First-principles data

Crystal; System; Functional; Remark; Result
buckled-dimer Si0.5Ge0.5(100)p(2×2) surface without adsorbates; "surface Si atom (bonded to 3 Ge, and to O of the adsorbate; 0.5 Å below the adsorbate-free surface's top heavy atom) beside intact adsorbed MoO2Cl2, surface coverage 0.82 nm⁻²"; PBEsol ΔSCF on r2SCAN+rVV10 geometries; "its lab check passed, but had no case like this; one random arrangement of the alloy; at best metastable, as a reacted form is lower"; "core-level Si 2p3/2 binding energy (from the vacuum level of the adsorbate-free surface, calibrated to one measured line) 104.97 eV; core-level Si 2p3/2 binding-energy shift (relative to the substrate's own line) 0.68 eV"
hydroxylated monoclinic HfO2(-111), with 2.3 terminal OH, 2.3 bridging OH and 2.3 H2O per nm²; "Si atom (in SiH3; bonded to 3 H, and to O of the surface) of the adsorbed product of the step O-H* + SiH3(NiPr2) → O-SiH3* + HNiPr2, coverage 0.76 per nm²"; r2SCAN ΔSCF on r2SCAN+rVV10 geometries; "its lab check passed, but had no case like this; the product may have lower forms"; core-level Si 2p3/2 binding energy (from the vacuum level of the adsorbate-free surface, calibrated to one measured line) 106.11 eV
α-cristobalite SiO2(101) with 4.9 single silanols per nm²; "Si atom (in CH5O3Si; bonded to H, O and C, and to O of the surface) of the adsorbed product of the step O-SiH2Me* + O3 → O-SiHMe(OOOH)* (earlier: SiH3Me binds at O-H and loses H as H2), coverage 0.61 per nm²"; HSE06 ΔSCF on r2SCAN+rVV10 geometries; "its lab check passed, but had no case like this; the product may have lower forms"; "core-level Si 2p3/2 binding energy (from the vacuum level of the adsorbate-free surface, calibrated to one measured line) 107.51 eV; core-level Si 2p3/2 binding-energy shift (relative to the substrate's own line) -1.18 eV"
fully H-covered Si(111) (one terminal H per top Si); "surface Si atom (bonded to H and 3 Si; 0.8 Å below the adsorbate-free surface's top heavy atom) beside reacted Br2 (split into 2 × Br (on Si)), surface coverage 0.87 nm⁻²"; PBEsol ΔSCF on r2SCAN+rVV10 geometries; "its lab check passed, but had no case like this; other products may be lower"; "core-level Si 2p3/2 binding energy (from the vacuum level of the adsorbate-free surface, calibrated to one measured line) 104.08 eV; core-level Si 2p3/2 binding-energy shift (relative to the substrate's own line) -0.05 eV"
amorphous Ta2O5 with 4.7 OH per nm²; "Si atom (in C5H16NSi, which has no bond to the surface; bonded to 3 C and N) of reacted SiMe3(NMe2) (turned into C5H16NSi (with H from the slab, with no bond to the surface)), coverage 0.79 per nm²"; PBEsol ΔSCF on r2SCAN+rVV10 geometries; "its lab check passed, but had no case like this; one small patch, and a learned potential made the glass; the surface is metastable, as it has a lower form; other products may be lower"; core-level Si 2p3/2 binding energy (from the vacuum level of the adsorbate-free surface, calibrated to one measured line) 106.41 eV
NH-terminated TiN(111) (1 ML of NH on the sites of the next N layer); "Si atom (in SiH2; bonded to 2 H, and to 2 N of the surface) of reacted SiH2I2 (split into SiH2 (on N) and 2 × I (with no bond to the surface)), surface coverage 1.08 nm⁻²"; r2SCAN ΔSCF on r2SCAN+rVV10 geometries; "its lab check passed, but had no case like this; an idealized termination; other products may be lower"; core-level Si 2p3/2 binding energy (from the Fermi level, calibrated to one measured line) 100.89 eV
bare wurtzite ZnO(10-10) surface; "Si atom (in Cl3Si; bonded to 3 Cl, and to Zn of the surface) of the adsorbed product of the step Si2Cl6 → SiCl3* + SiCl3* (SiCl3 = trichlorosilyl), surface coverage 0.75 nm⁻²"; r2SCAN ΔSCF on r2SCAN+rVV10 geometries; "its lab check passed, but had no case like this; the product may have lower forms"; core-level Si 2p3/2 binding energy (from the vacuum level of the adsorbate-free surface, calibrated to one measured line) 107.37 eV
clean GaN(10-10) surface; "Si atom (in C6H16NSi; bonded to 2 H and N, and to N of the surface) of reacted SiH3(NiPr2) (split into C6H16NSi (on Ga and N) and H (on Ga)), surface coverage 1.01 nm⁻²"; HSE06 ΔSCF on r2SCAN+rVV10 geometries; "its lab check passed, but had no case like this; other products may be lower"; core-level Si 2p3/2 binding energy (from the vacuum level of the adsorbate-free surface, calibrated to one measured line) 106.30 eV